Computed values

With r2SCAN+rVV10, we obtain for Ba2AlTiTe5 (space group Cmc21) a net magnetic moment of 0.11 μB/atom. Calculations on Na2SnIr2S6 (space group C2/m) with r²SCAN yield a mean Bader basin volume (Na) of 9.7 Å³, a mean Bader basin volume (Sn) of 15.3 Å³, a mean Bader basin volume (Ir) of 15.9 Å³ and a mean Bader basin volume (S) of 26.2 Å³. Calculations on BrIO₂Pr₂ (space group #99) with r2SCAN+rVV10 shifted to the HSE06 gap yield a refractive index at long wavelengths of 2.09, an electronic permittivity of 4.38, a refractive index at 589 nm of 2.15, a birefringence at long wavelengths of 0.081, a birefringence at 589 nm of 0.087 and a Abbe number of 29. Calculations on BaIrSr₄ (space group #15) with r²SCAN yield a nearest neighbours (Sr–Ir) of 2.88 Å and a nearest neighbours (Ba–Sr) of 4.36 Å. Calculations on ZnMnF4 (space group Cc) with HSE06 yield a calculated least direct gap of 4.82 eV. With r²SCAN, we obtain for Co₂MoP₄W (space group #187) a mean Bader basin volume (W) of 14.0 Å³, a mean Bader basin volume (Mo) of 13.7 Å³, a mean Bader basin volume (Co) of 9.5 Å³ and a mean Bader basin volume (P) of 14.4 Å³. Calculations on Ca₈GaPt₂ (space group #12) with r²SCAN yield a unscreened plasma energy of free electrons of 2.46 eV, a least unscreened plasma energy over polarisations of 2.28 eV, a lowest plasmon of 10.18 eV, a plasmonic quality −ε1/ε2 at 633 nm of 0.71, a sunlight absorbed by an opaque piece of 40 % and a daylight through a 10 nm film of 42 %. Calculations on Rb2Na2CdP2 (space group R-3m) with r2SCAN+rVV10 shifted to the HSE06 gap yield a calculated onset above band gap of 0.62 eV, an onset of direct absorption at 10 per μm of 2.70 eV, a direct absorption at 589 nm of 2.3 per μm and an efficiency of an ideal solar cell 0.5 μm thick by direct absorption of 16.8 %.